{"compound": "Cd2S2TeZn", "space_group": "No. 8", "method": "HSE06", "theoretical band gap [eV]": 1.41}
{"compound": "CrRh2 intermetallic", "space_group": "No. 141", "method": "r²SCAN", "remark": "doubtful", "net moment [μB/atom]": 0.61}